Computed values

Within PBEsol on r2SCAN geometries, Mn incorporated on the Si sublattice in cubic CoSi2 (Fm-3m) (remark: not checked against measurements) is found to have a solution energy (against bulk Mn and bulk Si) of 1.01 eV.

Within harmonic transition-state theory on RPBE//rev-vdW-DF2, the reaction AlH2I* → AlH2* + I* on Mo(110) is found to have a log10 of the backward rate constant in s⁻¹ (300 °C, per site at unit coverages) of 9.6 and a log10 of the reaction probability per collision from the gas (300 °C) of 0.0.